## the reaction Ni(acac)2* + H* → Ni(acac)* + Hacac* on Ni/Si-terminated NiSi(111) precovered with 2.6 H per nm², 1.54 nm² cell, Hacac: acetylacetone (enol), acac: acetylacetonate
harmonic transition-state theory on r2SCAN+rVV10//rev-vdW-DF2 results
remark: the same calculation in rev-vdW-DF2 missed its lab check on clean surfaces' barriers; the layer rearranges into a higher form than its reference, and a lower one may exist; only an estimate, as no saddle converged; may be too fast, as any rise to the separated fragments isn't counted
lg(kf/s⁻¹) at 200 °C, site-normalised, unit coverages: -4.2
lg(kf/s⁻¹) at 300 °C, site-normalised, unit coverages: -1.4
lg(kf/s⁻¹) at 400 °C, site-normalised, unit coverages: 0.6

## surface decomposition of CH3NH2* to CH2NH2* + H* on the Al termination of Al3Ta(110)
harmonic transition-state theory on r2SCAN+rVV10//rev-vdW-DF2 results
remark: the same calculation in rev-vdW-DF2 missed its lab check on barriers
log10(kf/s⁻¹) at 200 °C: -3.7
log10(kf/s⁻¹) at 300 °C: -0.9
log10(kf/s⁻¹) at 400 °C: 1.1
log10 γ at 300 °C, γ = reaction probability per gas-surface collision: -7.6

## splitting of MoO(CH3)Cl2* into co-products MoOCl2* and CH3* on the (110) face of molybdenum
harmonic transition-state theory on rev-vdW-DF2 results
remark: this method missed its lab check on barriers; a bond is so stretched that an adsorbate may be little more than its pieces; the barrier may be far too high, as the path may not begin at the reactant's lowest pose; further bonds break past the saddle
log10(kf/s⁻¹) at 200 °C: 9.1
log10(kf/s⁻¹) at 300 °C: 9.7
log10(kf/s⁻¹) at 400 °C: 10.1

## reaction H2* → 2 H* on Al/Ni-terminated NiAl(110) precovered with 7.5 Cl per nm², 0.94 nm² cell
harmonic transition-state theory on optB88-vdW//rev-vdW-DF2 results
remark: the same calculation in rev-vdW-DF2 missed its lab check on clean surfaces' barriers
log10(kf/s⁻¹) at 200 °C: 12.6
log10(kf/s⁻¹) at 300 °C: 12.7
log10(kf/s⁻¹) at 400 °C: 12.8
log10 of the reverse rate constant in s⁻¹ at 300 °C, per site at unit coverages: 7.1
log10(sr) at 300 °C, with sr the reactive sticking coefficient without blocking by the layer: -1.7

## reaction O2* → 2 O* on Ir(111) precovered with 1.9 (MeCp) per nm², 1.61 nm² cell
harmonic transition-state theory on RPBE//rev-vdW-DF2 results
log10(kf/s⁻¹) at 200 °C: 12.0
log10(kf/s⁻¹) at 300 °C: 12.2
log10(kf/s⁻¹) at 400 °C: 12.3
log10 of the reverse rate constant in s⁻¹ at 300 °C, per site at unit coverages: -3.9

## surface decomposition of CHNH2* to CNH2* + H* on the Al termination of Al3Ti(110)
harmonic transition-state theory on optB88-vdW//rev-vdW-DF2 results
remark: the same calculation in rev-vdW-DF2 missed its lab check on barriers
log10(kf/s⁻¹) at 200 °C: 8.2
log10(kf/s⁻¹) at 300 °C: 9.1
log10(kf/s⁻¹) at 400 °C: 9.7
log10 of the reverse rate constant in s⁻¹ at 300 °C, per site at unit coverages: 9.6

## CF3C(O)2CHC(CF3)O* dissociation to CF2C(O)CHC(CF3)(O)O* + F* at the (111) surface of copper
harmonic transition-state theory on optB88-vdW//rev-vdW-DF2 results
remark: the same calculation in rev-vdW-DF2 missed its lab check on barriers
log10(kf/s⁻¹) at 200 °C: 3.1
log10(kf/s⁻¹) at 300 °C: 4.9
log10(kf/s⁻¹) at 400 °C: 6.1
log10 of the reverse rate constant in s⁻¹ at 300 °C, per site at unit coverages: 9.7

## the reaction CF3C(O)2CHC(CF3)O* → CHC(CF3)O* + CF3C(O)O* on Rh(111)
harmonic transition-state theory on rev-vdW-DF2 results
remark: this method missed its lab check on barriers
log10(kf/s⁻¹) at 200 °C: 9.6
log10(kf/s⁻¹) at 300 °C: 10.3
log10(kf/s⁻¹) at 400 °C: 10.8
log10 of the reverse rate constant in s⁻¹ at 300 °C, per site at unit coverages: 0.3